Simulation summary

| crystal | space group | case | theory | remark | E_surf [J m⁻²] | experimental value |
|---|---|---|---|---|---|---|
| ZrGaH3 | Cmcm | (001) surface, 8.2 Å film | DFT (LDA) | doubtful: it includes the strain energy of another functional's geometry | 0.95 | - |
| alpha-Ti | P63/mmc | (0001) surface, 11.3 Å film | DFT-PBE | doubtful: it includes the strain energy of another functional's geometry | 2.00 | Ti (P63/mmc): mean surface energy = 1.7 J/m² |
| Re3Co (10-10) | P63/mmc | thickness t = 13.8 Å | DFT-PBE | doubtful: it includes the strain energy of another functional's geometry | 3.15 | - |
| CuPt-ordered Ga2PAs (11-20) | R3m | thickness t = 3.9 Å | DFT (LDA) | doubtful: it includes the strain energy of another functional's geometry | 0.73 | - |
| InGaAlAs3 (010) | Imm2 | thickness t = 8.2 Å | PBE+D3 | doubtful: it includes the strain energy of another functional's geometry | 0.73 | - |
| Pt2GeSi (100) | Pmma | thickness t = 7.5 Å | DFT (LDA) | doubtful: it includes the strain energy of another functional's geometry | 1.14 | - |
| HfSnS4 (010) | Pc | thickness t = 12.6 Å | MACE-MPA-0 (machine-learned potential) | - | 0.30 | - |
| NaLiS2 (010) | C2/m | thickness t = 6.9 Å | PET-OMat-S (machine-learned potential) | - | 0.40 | - |
| anti-CdCl2-type Cs2O (11-20) | - | thickness t = 6.2 Å | DFT-PBEsol | - | 0.23 | - |
| RuNi3 (100) | Pmmn | thickness t = 8.2 Å | optB88-vdW | doubtful: it includes the strain energy of another functional's geometry | 2.28 | - |
| O'3-NaNiO2 | C2/m | (100) surface, 10.1 Å film | optB88-vdW | doubtful: it includes the strain energy of another functional's geometry | 1.26 | - |
| GaAlN2 (100) | Pmn21 | thickness t = 7.9 Å | PBE+D3(BJ) | doubtful: it includes the strain energy of another functional's geometry | 2.39 | - |
| TiPdZn2 | P4/mmm | (110) surface, 4.2 Å film | DFT-PBEsol | - | 1.56 | - |
| Ga4AlAs5 | I-4 | (100) surface, 13.5 Å film | DFT-PBEsol | - | 1.07 | - |
| Ca2N (11-20) | R-3m | thickness t = 9.0 Å | r²SCAN+D4 | doubtful: it includes the strain energy of another functional's geometry | 0.97 | - |
| ScNb2VB4 (010) | Amm2 | thickness t = 8.3 Å | DFT-PBEsol | doubtful: it includes the strain energy of another functional's geometry | 3.41 | - |
| BPC2 | P2221 | (110) surface, 14.3 Å film | RPBE | doubtful: it includes the strain energy of another functional's geometry | 1.61 | - |
| Ag2InGaSe4 | I-4 | (100) surface, 9.0 Å film | DFT-PBEsol | - | 0.61 | - |
| SrAgSF (100) | P4/nmm | thickness t = 4.0 Å | DFT-PBEsol | - | 0.66 | - |
| WMnAs | P4/nmm | (100) surface, 3.8 Å film | MACE-MPA-0 (machine-learned potential) | - | 1.20 | - |
| wurtzite AlN (10-10) | P63mc | thickness t = 10.8 Å | DFT-PBEsol | doubtful: it includes the strain energy of another functional's geometry | 2.25 | - |
| AgCuIn4 (100) | I422 | thickness t = 6.9 Å | DFT-PBE | - | 0.48 | - |
| Te5Se (100) | C2 | thickness t = 11.7 Å | DFT (LDA) | doubtful: it includes the strain energy of another functional's geometry | 0.69 | - |
| VMoH (010) | Cm | thickness t = 4.7 Å | DFT-PBEsol | doubtful: it includes the strain energy of another functional's geometry | 2.94 | - |